1. La6Al2CO [Fm-3m]: TPSS (remark: doubtful: it includes the strain energy of another functional's geometry) La3AlC–La3AlO mixing energy (Pm-3m endmembers as reference) -32.58 meV per atom